Calculated properties

compound & case & method & remark & lowest principal static permittivity & middle principal static permittivity & highest principal static permittivity \\
\hline
anatase TiO2 with 3 V for Ti and 1 Li for Ti in 16 formula units & lowest arrangement found, stress-free, space group P1, the ideal anatase cell's axes a ≤ b, single domain at 0 K and fixed strain & DFT-PBEsol & the same calculation in r2SCAN+rVV10 missed its lab check; the cell is polar, so this may be a frozen ferroelectric's response & 25.8 & 69.6 & 83.9 \\
perovskite CaTiO3 with 6 Nd for Ca and 6 Al for Ti in 8 formula units & one quasi-random cell, stress-free, space group Pm, pseudocubic axes a ≤ b ≤ c, single domain at 0 K and fixed strain & DFT (LDA) & the same calculation in r2SCAN+rVV10 missed its lab check; r2SCAN+rVV10 overestimates undoped CaTiO3's permittivity & 20.6 & 28.5 & 29.4 \\
rutile TiO$_2$/GeO$_2$ (101) superlattice & layers alternately 3 and 1 cation planes thick, stress-free, space group P21/c, axes in the ideal rutile setting, mechanically clamped single-domain response at 0 K & DFT (LDA) & the same calculation in r2SCAN+rVV10 missed its lab check; undoped rutile TiO2 comes out much too soft & 50.9 & 74.2 & 88.9 \\
Pb-substituted Ruddlesden-Popper Sr$_5$Ti$_4$O$_{13}$ (4 Pb on Sr sites per 2 f.u.) & lowest-energy arrangement found, stress-free, space group P-1, axes of the ideal Ruddlesden-Popper cell with a ≤ b, single domain at 0 K, clamped strain & DFT (LDA) & the same calculation in r2SCAN+rVV10 missed its lab check & 100 & 171 & 191 \\
Cd-doped rock-salt MgO (4 Cd replacing Mg in 16 formula units) & one SQS supercell relaxed to zero stress, P1 symmetry, a$_{pc}$ ≤ b$_{pc}$ ≤ c$_{pc}$, monodomain, fixed-strain response at T = 0 K & DFT-PBEsol & the same calculation in r2SCAN+rVV10 missed its lab check; r2SCAN+rVV10 misses the rise in permittivity seen in real (Be,Mg)O films & 14.5 & 15.6 & 16.3 \\
defective CaTiO$_3$ in the perovskite structure with 1 Ca vacancy and 1 Ti-site W per 8 f.u. & most stable configuration found, fully relaxed, P1 symmetry, pseudocubic a ≤ b ≤ c, clamped single-domain values at 0 K & r2SCAN+rVV10 with PBEsol's Born charges and ε∞ & this method missed its lab check; the perovskite cell's tilts and polarity may come from its cation order; the cell is polar, so this may be a frozen ferroelectric's response; r2SCAN+rVV10 overestimates undoped CaTiO3's permittivity & 104 & 138 & 160 \\
8-formula-unit perovskite BaTiO$_3$ cell containing 1 Ga in place of Ti and 1 H on interstitial sites & most stable configuration found, fully relaxed, P1 symmetry, pseudocubic a ≤ b ≤ c, clamped single-domain values at 0 K & r2SCAN+rVV10 with PBEsol's Born charges and ε∞ & this method missed its lab check; the cell is polar, so this may be a frozen ferroelectric's response & 29.0 & 44.4 & 176 \\